Calculated properties

Crystal & Symmetry & System & Functional & Remark & Result \\
\hline
uncovered (111) face of CoSi2 with a terminal silicon–cobalt–silicon trilayer & - & Ni atom (bonded to 6 C, and to Si and Co of the surface) of intact adsorbed NiCp2, coverage 0.91 per nm² & RPBE ΔSCF on r2SCAN+rVV10 geometries & its lab check passed, but had no case like this; partly dissociated, with a bond stretched by over 18%; its calibration, in a metal, may not carry over; less sure for a transition metal in a compound & core-level Ni 2p3/2 binding energy (from the Fermi level, calibrated to one measured line) 852.88 eV \\
gaseous SiOF(OH) & - & name: fluoro(hydroxo)oxosilicon & G0W0@ωB97X-D3(BJ)//ωB97X-D3(BJ) & not checked against measurements & binding energy of occupied level 9 (counted from the highest, with levels of like energy grouped) 20.9 eV; binding energy of occupied level 10 (counted from the highest, with levels of like energy grouped) 29.2 eV; binding energy of occupied level 11 (counted from the highest, with levels of like energy grouped) 33.5 eV; binding energy of occupied level 12 (counted from the highest, with levels of like energy grouped) 38.8 eV \\
interstitial H in amorphous In-W oxide (In:W = 14:1) & - & - & HSE06 (relaxed in HSE06) & a learned potential made the glass; not checked against measurements; the RPA puts such levels lower in energy; single trapped electrons weren't searched, and may be lower in hybrids; some of its traps are shallow in r2SCAN, and may ionise in a larger cell & standard deviation over sites of the transition level (+1/-1) 0.17 eV; standard deviation over sites of the transition level (+1/-1, after any downhill hop at each charge) 0.15 eV \\
thermal atomic layer deposition of WSi2 from WBr5 followed by SiH2Cl2 on the Si-terminated (112) surface of tetragonal WSi2 & - & doses: 10 Pa for 2 s then 100 Pa for 10 s, with 5 s purges & a mean-field microkinetic model on RPBE//rev-vdW-DF2 (worse than guessing on published processes) & this model missed its lab check; growth from the precursor alone may be false; some by-products' volatility is assumed; saturation is unsure, as dense layers rebuild the surface; no growth of WSi2; that may be false, as this functional puts deposition too far uphill & net Si growth per cycle (200 °C) -0.048 atoms/nm²; net W growth per cycle (200 °C) -0.024 atoms/nm² \\
monoclinic zirconia & - & F-Y pair (FO–YZr), charge -1, spin 1/2, on the O site with 3 Zr at a mean 2.09 Å, about C1 symmetry & hybrid DFT (HSE06) & - & net spin on all the F atoms 0.01 electrons; net spin on all the O atoms 0.30 electrons; net spin on all the Y atoms 0.00 electrons; net spin on all the Zr atoms 0.69 electrons \\
Ti_5 on clean rutile TiO2(110) & - & lowest heaped or upright form & r2SCAN+rVV10 & depends on the slab's thickness & shortest Ti-Ti distance within the cluster 2.60 Å; shortest distance to a surface O atom 1.82 Å; net Bader charge on the cluster 4.62 e; net Hirshfeld spin moment on the cluster 2.3 μB; adhesion energy against the free cluster frozen in this shape (positive if bound) 16.47 eV \\
interstitial O near the interface of amorphous Al2O3 on bixbyite In2O3(001) & - & 0.4 Å into the amorphous Al2O3 from interface 2, bonded to 2 Al + 1 In at charge +2, bonded to 4 Al at charge -2, Fermi level at the VBM of bixbyite In2O3, against O2 molecules & hybrid DFT (HSE06) & one site in one model; the defect moves or rebonds away from this site; not checked against measurements & formation energy (charge 0) 1.27 eV \\
intermediate of the gas-phase abstraction RhCl3 + GeH3 → RhCl2 + GeH3Cl & - & doublet, with both the old and the new bonds & ωB97M-V//ωB97X-D3(BJ) & not checked against measurements; a ground state's spin is unsure & enthalpy at 298 K relative to the separated reactants -260.7 kJ/mol \\
protonolysis reaction InF3 + (CH3)2NNH2 → In(CH3N(CH3)NH)F2 + HF in the gas phase & - & - & PW6B95-D3(BJ)//ωB97X-D3(BJ) & - & reaction enthalpy at 298 K 5.5 kJ/mol \\
amorphous In-Ga-O with In:Ga = 1:2 & - & O atom (bonded to 2 In and 1 Ga; 3.94 Å from the defect) at an O vacancy holding two H (charge 0; as two H on metals; the missing O was bonded to 3 Ga; nearest metals Ga at 1.9 Å, Ga at 2.3 Å, Ga at 2.4 Å, Ga at 2.9 Å and Ga at 3.0 Å) & LAK on r2SCAN geometries & such values missed their lab check; a learned potential made the glass & quadrupole coupling C_Q of ¹⁷O 4.13 MHz \\
gaseous GaH2(SMe) & - & name: dihydrido(methanethiolato)gallium & binary-encounter-Bethe (BEB) theory on G0W0 levels//ωB97X-D3(BJ) & not checked against measurements & total electron-impact ionization cross section at 10 eV 0.111 Å²; total electron-impact ionization cross section at 12 eV 0.810 Å²; total electron-impact ionization cross section at 15 eV 2.27 Å²; total electron-impact ionization cross section at 20 eV 4.94 Å²; total electron-impact ionization cross section at 30 eV 8.38 Å²; total electron-impact ionization cross section at 50 eV 10.8 Å² \\
platinum dialuminide & Fm-3m & Fe on the Pt site (FePt), rich limits set by the pure elements or spontaneous vacancies, ignoring other compounds & optB86b-vdW on r2SCAN geometries & not checked against measurements & solution energy (Pt-rich, Fe from bulk Fe) 2.54 eV; solution energy (Al-rich, Fe from bulk Fe) -0.11 eV \\
hydroxylated wz-ZnO(0001) (5.6 μ-OH nm⁻²) & - & surface Zn atom (bonded to 3 O, and to C of the adsorbate; 1.0 Å below the adsorbate-free surface's top heavy atom) beside reacted ZnEt2 (split into C2H5Zn (on O) and C2H5 (on Zn)), coverage 0.92 per nm² & r2SCAN ΔSCF on r2SCAN+rVV10 geometries & its lab check passed, but had no case like this; the slab has an unscreened polarization field; other products may be lower & final-state (screening) part of the Zn 2p3/2 shift (relative to the substrate's own line) -0.26 eV \\
amorphous multicomponent oxide with In, Ga and Zn cations in a mole ratio of 1:4:1 & - & O atom (neighbours Ga at 1.91 Å (which has 5 O), Ga at 2.02 Å (4 O), In at 2.32 Å (6 O), In at 2.35 Å (6 O); 1.75 Å from the defect) at an O vacancy (charge +2; the missing O was bonded to 3 Ga; nearest metals Ga at 1.6 Å, Ga at 2.3 Å, Ga at 3.0 Å, Ga at 3.2 Å and Ga at 3.3 Å) & HSE06 on r2SCAN geometries & such values missed their lab check; a learned potential made the glass; includes a lasting rearrangement of the glass & quadrupole coupling C_Q of ¹⁷O -2.66 MHz; field-gradient asymmetry η 0.73 \\
unpassivated GaSb(110) surface & - & etch step *SbH2 + *SbH → *Sb + SbH3(g) (SbH3 forming from SbH2 and a neighbouring SbH; once the site has reacted with 3 HCl), 1.58 nm² cell & rev-vdW-DF2//r2SCAN+rVV10 & not checked against measurements; other bonds change too; the initial surface may have a lower form & reaction energy (to the separated products) 1.36 eV; reaction energy (to the separated products, at the best site found) 0.69 eV; reaction energy (to the adsorbed products, before desorption) 0.91 eV \\
TaBr5···CH3SH precursor complex on the gas-phase protolysis pathway to Ta(CH3S)Br4 + HBr & - & singlet & ωB97X-D3(BJ) & - & entropy at 298 K and 1 bar relative to the separated reactants -158.8 J/(mol K); total Hirshfeld charge on the first reactant's atoms -0.24 e \\